Simulation summary

According to r²SCAN+U, the (101̄7) Al₃CuO₆ surface (R3) has a surface energy σ of 1.64 J m⁻².
At the DFT (r2SCAN) level, the (210) surface of Ba8ZnB6N12 (Fd-3m) (remark: perhaps lowered by a distortion) shows a surface energy σ of 0.83 J m⁻².
At the DFT (r2SCAN) level, the (0001) surface of Li2Ni2Ga3 (R-3m) (no spin) shows a surface energy σ of 0.70 J m⁻².
According to DFT (r2SCAN), the (111) Zn₄Zr surface (Fm3̄m) has a surface energy σ of 1.60 J m⁻².
At the DFT (r2SCAN) level, the (100) ZnNiLa surface (C2/m) (NSP calculation) shows a surface energy σ of 0.74 J m⁻².
At the DFT (r2SCAN) level, the (110) ordered Ba₀.₅Sr₁.₅GaNbO₆ surface (P4/nmm) shows a surface energy σ of 1.25 J m⁻².
At the r²SCAN+rVV10 level, the (0001) AuMgTe₂ surface (P3̄m1) (remark: perhaps lowered by a distortion) shows a surface energy σ of 0.21 J m⁻².
At the DFT (r2SCAN) level, the (011) Pd₂Gd₂O₇ surface (Imma) (remark: may be polar) shows a surface energy σ of 1.41 J m⁻².